{"compound": "the aqueous cleavage of the Si-N bond of Si(OH)3-NHSiH3 (a cluster model of silicon nitride) by OH⁻", "system": "4 further explicit waters, etchant at 1 mol/L, an alternative to the lowest path found, associative path", "method": "ωB97M-V/SMD//B3LYP-D4", "remark": "this method missed its lab check; ωB97M-V's Si-N barriers are far below those from measured etch rates", "maximum Gibbs energy rise from the reactants or any minimum to a later transition state at 25 °C [kJ/mol]": 67.6}
{"compound": "Si-Ge bond oxidation in an aqueous medium with HO₂⁻ as the oxidant (SiGe represented by a SiF₃-GeH₃ cluster)", "system": "3 additional explicit waters, etchant concentration 1 mol L⁻¹, via a stepwise oxidation mechanism, not the lowest route located", "method": "PBE0-D3(BJ)/SMD//B3LYP-D4", "remark": "this method missed its lab check; rough, as a constrained structure stands in for a saddle; ωB97M-V's barriers for Ge and SiGe are far above those from measured etch rates", "maximum Gibbs energy rise from the reactants or any minimum to a later transition state at 25 °C [kJ/mol]": 49.3}
{"compound": "Si–Ge bond cleavage in SiH₂(GeH₃)-GeH₃ (a cluster model of SiGe) by HF₂⁻ in aqueous solution", "system": "6 extra explicit H2O, [etchant] = 1 M, associative pathway", "method": "PBE0-D3(BJ)/SMD//B3LYP-D4", "remark": "this method missed its lab check; rough, as its top isn't a saddle; ωB97M-V's barriers for Ge and SiGe are far above those from measured etch rates", "maximum Gibbs energy rise from the reactants or any minimum to a later transition state at 25 °C [kJ/mol]": 93.5, "base-10 logarithm of the per-bond Eyring rate in s⁻¹ at 25 °C and an etchant concentration of 1 mol L⁻¹": -3.6}
{"compound": "oxidative attack of H₂O₂ on the Cd–Te bond of the Cd(OH)(H₂O)₂–TeH cluster model of CdTe in water", "system": "3 further explicit waters, etchant at 1 mol/L, a second alternative to the lowest path found, multistep oxidation", "method": "ωB97M-V/C-PCM//B3LYP-D4", "remark": "this method missed its lab check; rough, as a constrained structure stands in for a saddle; probably too high, as this functional overestimates saddles with a long O-O bond; the metal has fewer neighbors than in many solids, so may react far more easily than its film; the metal may hold too few waters; ωB97M-V's barriers on metals are below measured ones", "maximum Gibbs energy rise from the reactants or any minimum to a later transition state at 25 °C [kJ/mol]": 104.9}